Computed values

According to HSE06-D3(BJ)//r²SCAN+rVV10, the etch step ClF3(g) → ClF2 (on 1 Si) + F (on 1 Si) (ClF3 breaking its Cl-F bond) on bare Si(111), with adatoms and rest atoms (2×2) (1.54 nm² cell) (remark: not checked against measurements) has an energy of reaction, separated reactants to product of -6.78 eV. At the PBEsol on HSE06 geometries level, a substitutional calcium impurity at the tin site (Ca(Sn)) in rutile tin dioxide (charge +1, spin 3/2, about Cs symmetry, nucleus: Ca with 6 O at 2.16 to 2.36 Å, part of the defect, 2.29 Å from the atom with the most spin) (remark: the ground state is unsure; not a gapped ground state in this method) shows a ⁴³Ca quadrupolar coupling constant CQ of -3.65 MHz and a Voronoi atomic spin population ρ of -0.011 electrons. At the r²SCAN on HSE06 geometries level, the complex formed by a substitutional oxygen impurity at the nitrogen site and a boron monovacancy (O(N)–V(B)) in h-boron nitride in P63/mmc (at the measured lattice, charge 0, spin 1, about C2v symmetry, nucleus: N with 2 B at 1.40 Å, with the most spin, mean of 2 alike) (remark: in a test radical the isotropic part was over 25% off the all-electron value) shows an isotropic hyperfine parameter A_iso of ¹⁴N of 48.6 MHz and an axial part b of the ¹⁴N hyperfine interaction (A∥ = a_iso + 2b) of 20.6 MHz. At the r2SCAN meta-GGA level, Mo2C in Pbcn (ζ-Fe2N-type structure, axes a < c < b, in tension along [100], other stresses relaxed) shows an E (small strain) of 331 GPa. According to HSE06 on r²SCAN geometries, a Zn atom (neighbours O at 1.93, 1.99, 2.03 and 2.05 Å; nearest metal Zn at 2.79 Å; 2.67 Å from the defect) at an O vacancy holding one H (charge 0; as H on metal; the missing O was bonded to 1 Ga and 2 Zn; nearest metals Zn at 1.8 Å, Zn at 2.1 Å, Zn at 2.7 Å, Ga at 2.7 Å and Zn at 2.8 Å) in amorphous Ga-Zn oxide (Ga:Zn = 1:5) (remark: a learned potential made the glass; this form is never the stable one in HSE06) has a spin-up minus spin-down s-electron count in the atomic PAW sphere of 0.003 electrons, a spin-up minus spin-down p occupancy of the atom's PAW sphere of 0.002 electrons and a d spin density integrated over the atom's PAW sphere of 0.002 electrons. According to r²SCAN+rVV10, hydroxylated bixbyite Y2O3(111) (3.1 bridging OH/nm²) after adsorption of 4.1 HCl/nm² (1.94 nm² cell) (remark: a rebuilt layer, which a real surface needn't reach; from a provisional projection) has an avg. ICOHP (O–Y back bonds, intact), before modification, surface O binding 1 added H of -4.34 eV and a back-bond strength as mean ICOHP after modification, intact O–Y bonds of surface O bonded to 1 added H of -2.74 eV. At the transition-state theory with Eckart tunneling on PBE0-D3(BJ)//ωB97X-D3(BJ) level, gas-phase ligand exchange between IrCl3 and SiH2Cl2 to form IrHCl2 and SiHCl3 (remark: not checked against measurements; overstated, as the saddle lies below the reactants; strong spin-orbit coupling is left out) shows a log10 of the high-pressure-limit rate constant (cm³ molecule⁻¹ s⁻¹) at 100 °C of -9.6, a log10 of the high-pressure-limit rate constant (cm³ molecule⁻¹ s⁻¹) at 200 °C of -9.5, a log10 of the high-pressure-limit rate constant (cm³ molecule⁻¹ s⁻¹) at 300 °C of -9.5 and a log10 of the high-pressure-limit rate constant (cm³ molecule⁻¹ s⁻¹) at 400 °C of -9.7. According to r²SCAN with half a core hole, an O atom (neighbours In at 2.10 Å (which has 5 O), In at 2.14 Å (5 O), In at 2.18 Å (5 O); 2.86 Å from the defect) at an O vacancy (charge +2; the missing O was bonded to 4 In; nearest metals In at 2.2 Å, In at 2.4 Å, In at 2.7 Å, In at 2.7 Å and In at 3.3 Å) in amorphous In-Ga oxide (In:Ga = 3:1) (remark: such values missed their lab check; a learned potential made the glass; includes a lasting rearrangement of the glass) has an oxygen K-edge absorption threshold shift ΔE relative to the same atom in the absence of the defect of -0.84 eV and an O K-edge XANES centroid shift (same atom, with defect minus without) of 0.06 eV. According to r2SCAN meta-GGA, carbon at the coincidence-lattice interface between Ru(0001) and the O-terminated (0001) face of α-quartz SiO2 (one solute atom per 0.82 nm², matched at 13:4 surface cells, rotated by 13.9°, SiO2 strained by -0.9% and -0.9%) (remark: this method missed its lab check; an idealized interface, with no sites tried inside the SiO2; the fracture surfaces are metastable; the bare oxygen-rich face may have a lower form) has a change in ideal work of separation per segregant atom, Rice-Wang thermodynamic model, segregant on the Ru fracture surface (negative if embrittling) of -0.31 eV and a solute-induced change in work of separation, with the solute on the Ru side after fracture of -0.06 J/m^2. According to optB86b-vdW on r²SCAN geometries, Y on Mo's site in Mo3Al in Pm-3n (rich limits set by the pure elements or spontaneous vacancies, ignoring other compounds) (remark: not checked against measurements) has a dissolution energy of Y from bulk Y (Mo-rich) of 1.89 eV and a dissolution energy of Y from bulk Y (Al-rich) of 1.59 eV. At the r²SCAN+rVV10 level, the MoSSe/MoSSe bilayer (AbA BcB, bottom layer Se-Mo-S, top layer S-Mo-Se, both read upward) (at -4% biaxial strain, sites lettered from the bottom, anions in capitals) (remark: not checked against measurements) shows an electron transfer from the bottom layer to the top layer of 1.67 ×10¹² cm⁻². At the r2SCAN meta-GGA level, Hf on Al's site next to interstitial H in wurtzite AlN in P63mc (charge 0, atom: Hf with 1 H at 1.85 Å and 4 N at 2.04 to 2.11 Å, part of the defect) shows a Hf Bader charge q (ground state) of 2.24 e. At the ωB97M-V/C-PCM//B3LYP-D4 level, the aqueous cleavage of the Si-N bond of Si(NHSiH3)(OH)2-NHSiH3 (a cluster model of silicon nitride) by HF with H3O⁺ (3 further explicit waters, etchant at 1 mol/L, its parts already together, associative path) (remark: this method missed its lab check; rough, as its top isn't a saddle; ωB97M-V's Si-N barriers are far below those from measured etch rates) shows an activation free energy at 25 °C (largest rise from the reactants or any earlier minimum) of 34.7 kJ/mol and a decadic logarithm of the Eyring–Polanyi rate per bond in s⁻¹ at 25 °C with the pre-formed etchant complex at 1 mol dm⁻³ of 6.7. According to ωB97X-D3(BJ), the product complex of the gas-phase ligand exchange Cu(dmap)2 + Zn(C2H5)2 → Cu(C2H5)(dmap) + Zn(C2H5)(dmap) (doublet; dmap: 1-dimethylamino-2-propoxide) has a S − S(separated reactants) at 298 K and 1 bar of -198.3 J/(mol K), an O–Zn distance for the extra bond between the two reactants of 2.02 angstrom, a Mayer bond order for the additional inter-reactant O-Zn bond of 0.43, a N–Zn distance for the extra bond between the two reactants of 2.15 angstrom, a Mayer bond order for the additional inter-reactant N-Zn bond of 0.28 and a total Hirshfeld charge of the reactant 1 fragment of 0.19 e. According to r²SCAN on HSE06 geometries, the complex formed by a substitutional aluminum impurity at the zirconium site and a substitutional nitrogen impurity at the oxygen site (Al(Zr)–N(O)) in monoclinic zirconia in P21/c (charge +3, spin 1/2, on the O site with 3 Zr at a mean 2.09 Å, about C1 symmetry, nucleus: Zr with 7 O at 2.07 to 2.31 Å, 3.23 Å from the atom with the most spin) (remark: the isotropic part is numerically unsure by about 3 MHz; the isotropic part lacks core polarization; in a test radical the isotropic part was over 25% off the all-electron value) has an isotropic component of the ⁹¹Zr hyperfine tensor of -19.9 MHz. According to r²SCAN+rVV10, XeF2 adsorbed on bare MgO(100) (coverage 0.71 per nm², intact) (remark: at best metastable, as a reacted form is lower in r2SCAN+rVV10) has an adsorbate net charge from Bader analysis of -0.09 e and an adsorption-induced change in vacuum level, ΔE_vac of -0.06 eV. According to HSE06 hybrid DFT, the complex formed by a substitutional aluminum impurity at the silicon site and a substitutional zirconium impurity at the silicon site (Al(Si)–Zr(Si)) in low quartz (silica) (in its lowest form at each charge) (remark: the supercell may bias an open shell's anisotropy; not checked against measurements) has an algebraically smallest eigenvalue of Pij, the elastic dipole tensor, in the 0 charge state (positive if the crystal expands) of 1.1 eV, a second-largest principal component of the elastic dipole tensor for charge state 0 (positive if the defect expands the lattice) of 3.3 eV and a largest eigenvalue of the defect force-dipole tensor at charge 0 (positive when the defect expands the lattice) of 11.1 eV. According to rev-vdW-DF2, solid Mg(C2H12B2N)2(thf) (C2H12B2N has SMILES [BH3-][N+]([BH3-])(C)C) (molecular crystal, space group Cc, 2 formula units per primitive cell) (remark: this method missed its lab check on differences between like compounds; melting and decomposition are ignored; this method overstates metal-organics' vapor pressures, on average over tenfold; this functional's sublimation energies depend on the pseudopotentials) has a log₁₀[p_vap(25 °C)/Pa] of -4.0, a log₁₀[p_vap(100 °C)/Pa] of 0.2, a log₁₀[p_vap(150 °C)/Pa] of 2.1, a log₁₀[p_vap(200 °C)/Pa] of 3.6 and an equilibrium sublimation temperature at p = 1 Torr of 424 K. At the PBE0-D3(BJ)/SMD//B3LYP-D4 with 12 explicit outer waters level, the reaction [Pt(OH)4(H2O)2] + C6H5N3 ⇌ [Pt(C6H5N3)(OH)4(H2O)] + H2O in aqueous solution (ligand, in any protonation state: benzotriazole) (remark: not checked against measurements, and ωB97M-V/SMD's mean absolute error on binding constants is 2.5 log units) shows a log10(Keq) at T = 25 °C of 7.4. According to DFT (PBEsol), the band of the O-H stretch of hydrogen-bonded OH bonded to two Hf (the lower in wavenumber of 2 such; one mode per cell) at the reacting site after the step O-H* + Si(nPr)Cl3 → O-Si(nPr)Cl2* + HCl on hydroxylated (-111) surface of monoclinic HfO2 with 2.3 terminal OH/nm² and 2.3 bridging OH/nm² (1.3 nm² cell) (remark: such values missed their lab check in r2SCAN+rVV10; the product may have lower forms) has an ω_harm of 2801 1/cm. At the r²SCAN ΔSCF level, an O atom (neighbours Ga at 1.83 Å (which has 4 O), Ga at 1.92 Å (3 O), In at 2.14 Å (6 O); 3.02 Å from the defect) at an O vacancy holding one H (charge -1; as H on metal; the missing O was bonded to 1 In and 2 Ga; nearest metals Ga at 1.3 Å, Ga at 1.8 Å, In at 2.4 Å, Ga at 3.1 Å and Ga at 3.6 Å) in amorphous In-Ga-O with In:Ga = 1:5 (remark: not checked against measurements; a learned potential made the glass; the structure isn't a minimum in HSE06; it may ionize in a larger cell; metals trap two of the electrons, and in HSE06 such forms are almost never as stable as charge +1; without the cell's charged background, about 0.2 eV higher per unit of positive charge) shows a core-electron binding energy shift ΔCEBE of O 1s from the O mean in the defect-free film of -1.05 eV. According to rev-vdW-DF2//r²SCAN+rVV10, the etch step *Zn + *OH + HBr(g) → *Zn-Br + H2O(g) (HBr turning OH into H2O) on hydroxylated wurtzite ZnO(10-10), with 3.0 terminal OH, 3.0 bridging OH and 3.0 H2O per nm² (1.34 nm² cell) (remark: not checked against measurements; no saddle was found) has an overall energy barrier (largest increase from any state to a subsequent one, including desorption) of 0.44 eV. At the RPBE level, vacancy-mediated diffusion of substitutional Mo paired with a vacancy on the Al sublattice along the Σ3 (111)[1-10] symmetric tilt boundary of CsCl-type IrAl (remark: not checked against measurements) shows an activation energy for migration along [1-10] of 1.85 eV and an activation energy for migration along [11-2] of 1.85 eV. According to r2SCAN meta-GGA, the complex formed by an oxygen monovacancy and an oxygen monovacancy (V(O)–V(O)) in alpha-quartz germanium dioxide (charge 0) (remark: the vacancy's electrons may be shared out unevenly) has a net Bader charge of one oxygen atom located 3.0 Å from the centre of the defect of -1.27 e, a net Bader charge of one oxygen atom located 3.1 Å from the centre of the defect of -1.27 e, a net Bader charge of one oxygen atom located 3.2 Å from the centre of the defect of -1.25 e, a net Bader charge of one oxygen atom located 3.5 Å from the centre of the defect of -1.26 e, a net Bader charge of one oxygen atom located 3.6 Å from the centre of the defect of -1.25 e and a ⟨q_Bader⟩ over 3 O atoms at 3.8 Å from the defect centre of -1.25 e.